Calculated properties

r²SCAN+rVV10 predicts that RbAgBiBr6 [C2] has a principal component of the electric field gradient at the bismuth site of 14.9 ×10²¹ V/m², an EFG asymmetry parameter η at the Bi site of 0.50, a modulus of the bismuth nuclear quadrupole coupling e²Qq/h of 152 MHz and a highest zero-field quadrupole resonance frequency of the Bi nuclei of 24.9 MHz.

r²SCAN predicts that the yttrium aluminum nitride Y₃AlN [No. 63] has a maximum sphere-projected spin moment of 0.08 Bohr magnetons.

r²SCAN gives intermetallic RhPd₅ [No. 123] a shortest Rh–Pd distance of 2.73 Å and a NN Pd–Pd separation of 2.74 Å.

r²SCAN+SOC gives caesium hexahydroperoxostannate [No. 147] a spin splitting ΔE_VB of 0.00 meV, a valence-band spin-splitting coefficient α of 0.00 eV Å, a spin-orbit-induced spin splitting in the conduction band of 0.00 meV and a spin-splitting coefficient α_CB of 0.00 eV Å.